crystal & symmetry & case & method & density of states within about 0.2 eV of the Fermi level [states/eV per atom] & energy relative to the unstrained cell [meV/atom] & uniaxial stress, positive in tension [GPa] \\
\hline
Ca₂YS₃ & #164 & uniaxial strain ∥ [0001]: -3% & PBEsol & 0.223 & 5.735 & -2.788 \\